Task: estimate the DD-r2SCANH result for Cd replacing In in GeIn2O7Si (Cm) (1/6 substitution).
Answer: calculated widest DOS gap near the Fermi level EF 3.823 eV, calculated HOMO-LUMO gap 1.484 eV, net magnetic moment of the simulation cell (spin only) 1 μB and largest atomic spin magnetic moment 0.555 μB

Experiment gives undoped KNiF3 (cubic perovskite, Pm-3m) a band gap of 6.2 eV (approximate value).
Q: What does PBEsol give for Tl substituting for K in perovskite KNiF3 (Pm-3m) (1 in 6) (remark: doubtful: two programs disagree under PBEsol)?
A: The calculated widest DOS gap near the Fermi level EF is 1.263 eV and the calculated HOMO-LUMO gap is 1.263 eV.

Task: estimate the DD-RSH-CAM result for S2TeZn3 (P63mc).
Answer: calculated widest DOS gap near the Fermi level EF 1.614 eV and calculated HOMO-LUMO gap 1.614 eV

Task: estimate the DD-RSH-CAM result for As replacing S in N2STh2 (P-3m1) (1/6 substitution) (remark: doubtful: the run may have ended in a false, metastable or unconverged electronic or spin state).
Answer: calculated widest DOS gap near the Fermi level EF 2.017 eV, calculated HOMO-LUMO gap 0.000 eV and largest atomic spin magnetic moment 0.164 μB

As measured, BeO (P63mc) has a band gap of 10.6 eV.
Q: What does HSE06 give for BeO (Pm-3n)?
A: The calculated widest DOS gap near the Fermi level EF is 7.092 eV and the calculated HOMO-LUMO gap is 7.092 eV.

Q: What does optB88-vdW give for Sn replacing Al (site 1 of 2) in Al2GaInS6 (R3) (1/6 substitution) (remark: doubtful: the moment doesn't fit the electron count, so bands are partly filled on this k-mesh)?
A: The calculated widest DOS gap near the Fermi level EF is 0.638 eV and the calculated HOMO-LUMO gap is 0.000 eV.

Task: estimate the r2SCAN result for a neutral P vacancy defect in a sheet of germanium phosphide (supercell of 48 atoms) (remark: doubtful: a missing or small moment may come from starting with too little spin, or none).
Answer: calculated widest DOS gap near the Fermi level EF 0.827 eV and calculated HOMO-LUMO gap 0.000 eV

Q: What does HSE06 give for a neutral O vacancy defect (next to 1 Al and 3 Mg) in AlLuMgO4 (R3m) (supercell of 28 atoms)?
A: The calculated widest DOS gap near the Fermi level EF is 3.114 eV and the calculated HOMO-LUMO gap is 3.114 eV.